At the DFT (LDA) level, In3GaSb2As2 (Amm2) shows an E_mix (ref. In₃GaAs₄ and In₃GaSb₄, both Amm2) of 2.099 meV atom⁻¹.